formula  space group  system  method  shortest S-Al distance [Å]  shortest S-Ru distance [Å]  distance of S from the nearest ideal Al site [Å]
Ru2Al3  I4/mmm, No. 139  S in an interstitial position (S(i)), most stable site, S next to 2 Al and 4 Ru  r2SCAN  2.14  2.25  1.54